DFT results

bare InP(110), etch step COF2(g) → COF (on 1 P) + F (on 1 In) (COF2 breaking its C-F bond), 1.47 nm² cell; HSE06-D3(BJ)//r2SCAN+rVV10 (remark: not checked against measurements; the adsorbed state is a chemically bound adduct; the path starts from an adduct); adsorption energy before reaction (negative if bound) -0.51 eV
W (space group Pm-3n), C trapped at a vacancy, the lowest of the inequivalent W sites; RPBE on rescaled r2SCAN geometries (remark: not checked against measurements); log10 of the vacancy concentration per host atom required to trap 50% of the C at 100 °C -23.1; log10 of the vacancy concentration per host atom required to trap 50% of the C at 400 °C -12.7; log10 of the vacancy concentration per host atom required to trap 50% of the C at 800 °C -8.0